Formula & System & Method & Remark & Mean bond length ⟨r⟩ of the stretching bonds [Å] \\
\hline
hydroxylated (101) face of α-cristobalite SiO2 with 4.9 OH nm⁻² present as single silanols & band of the symmetric Si-Cl stretch of Cl bonded to Si (one mode per cell) at the reacting site after the step O-SiMe3* + SiCl4 → O-SiCl3* + SiMe3Cl (earlier: SiMe3(NMe2) binds at O-H and loses NMe2 as HNMe2), in-plane cell area of 1.6 nm² & rev-vdW-DF2 & the product may have lower forms & 2.040 \\
β-Si3N4(0001) with 6.0 NH2 and 6.0 NH per nm² & band of the C-C stretch of CH3 bonded to C (mixed with the N-C stretch of CH3 bonded to N; one mode per cell) at the reacting site after the step N-Hf(NH2)(NEtMe)2* + NH3 → N-Hf(NH2)2(NEtMe)* + HNEtMe (earlier: Hf(NEtMe)4 binds at N-H and loses NEtMe as HNEtMe, then NH3 replaces the grafted group's NEtMe with NH2, releasing HNEtMe), 1.5 nm² cell & rev-vdW-DF2 & the product may have lower forms & 1.523 \\
H-terminated Si(110) (apart from the reaction site) & band of the Si-H stretch of SiH bonded to three Si (4 modes per cell) beside the reacting site before the step BCl3(g) → BCl2* + Cl* (at two bonded surface atoms (bare Si and bare Si)), in-plane cell area of 1.3 nm² & PBEsol & - & 1.509 \\
amorphous InGaZnO4 with 6.9 OH per nm² & band of the In-O stretch of OH bonded to Al and In (mixed with the bend of OH bonded to Al and In; the lower in wavenumber of 2 such; one mode per cell) at the reacting site before the step O-H* + O-AlMe2* → (O)2AlMe* + CH4 (earlier: AlMe3 monomer binds at O-H and loses Me as CH4), 1.2 nm² cell & PBEsol & one small patch, and a learned potential made the glass & 2.179 \\